Computed values

With PBEsol ΔSCF on r2SCAN+rVV10 geometries, we obtain for an N atom (bonded to 2 C, and to 2 Ta of the surface) of intact adsorbed pyridine on pristine tantalum (110) substrate (coverage 0.81 per nm²) (remark: its lab check passed, but had no case like this) a core-level N 1s binding energy (from the Fermi level, calibrated to one measured line) of 398.82 eV.

With DD-PBE0 on HSE06 geometries, we obtain for the Cd_Si defect in zinc-blende Si0.5Ge0.5 (an ordered alloy, charge 0, spin 1, about C3v symmetry, nucleus: Ge with 4 Si at 2.40 to 2.41 Å, 3.81 Å from the atom with the most spin, mean of 6 alike) (remark: the ground state is unsure; probably depends on the cell's size; the isotropic part lacks core polarization) an isotropic ⁷³Ge hyperfine coupling a of -2.06 MHz and an axial ⁷³Ge hyperfine coupling b (A∥ = a + 2b) of -0.96 MHz.

With PBEsol on r2SCAN geometries, we obtain for the recoil ejection of Hf(OH) from the surface of amorphous HfO2 with 6.7 OH per nm² (kick along the outward normal to the group Hf(OH) as a whole, which has 5 Hf-O bonds to the surface and whose Hf lies 3.64 Å below the highest atom, 1.19 nm² cell at 0 K) (remark: not checked against measurements; a learned potential made the glass) a frozen-atom removal energy (to take neutral Hf(OH) far away with every atom frozen) of 19.57 eV.

Calculations on CH3NCH2 adsorbed on Co/Si-terminated CoSi2(110) with optB88-vdW//rev-vdW-DF2 (remark: the same calculation in rev-vdW-DF2 missed its lab check) yield an adsorption energy (negative if bound) of -1.98 eV and a formation energy (against CH4(g), NH3(g) and H2(g)) of 1.07 eV.

With PBE0-D3(BJ)/SMD//B3LYP-D4 with no outer waters, we obtain for the aqueous conversion of [TeOF(OH)2]⁻ (seesaw, singlet) to [TeO2F]⁻ (trigonal pyramidal, singlet) (balanced by liquid water) (remark: not checked against measurements) a standard Gibbs energy change at 25 °C of 11.2 kJ/mol.

Calculations on a Ga atom (bonded to 5 O; to 4 O without the defect; 2.39 Å from the defect) at interstitial H (charge +1; as a hydroxyl; nearest metals Ga at 2.4 Å, Ga at 2.4 Å, Ga at 2.6 Å, Zn at 2.7 Å and Zn at 3.1 Å) in amorphous ternary oxide containing gallium and zinc in a mole ratio of 5 to 1 with HSE06 on r2SCAN geometries (remark: such values missed their lab check; a learned potential made the glass) yield a quadrupole coupling C_Q of ⁷¹Ga of 22.6 MHz.

Calculations on gaseous WCl5(NEt2) (name: pentachloro(diethylamido)tungsten) with binary-encounter-Bethe (BEB) theory on Hartree-Fock orbitals with an ωB97M-V threshold (remark: not checked against measurements) yield a total electron-impact ionization cross section at 10 eV of 0.0630 Å², a total electron-impact ionization cross section at 12 eV of 0.447 Å², a total electron-impact ionization cross section at 15 eV of 3.00 Å², a total electron-impact ionization cross section at 20 eV of 9.98 Å², a total electron-impact ionization cross section at 30 eV of 20.2 Å² and a total electron-impact ionization cross section at 50 eV of 28.8 Å².

With r2SCAN+rVV10, we obtain for one Ne atom in Ta2O5 in non-crystalline form (at one cell's lowest site, centred 2.6 Å from the nearest atom of the undisturbed glass, closest contact Ne to O 2.66 Å, at rest) (remark: a learned potential made the glass) a Bader charge of Ne of -0.02 e, a largest displacement of an atom of the glass of 0.06 Å and a strain energy of the glass of 0.01 eV.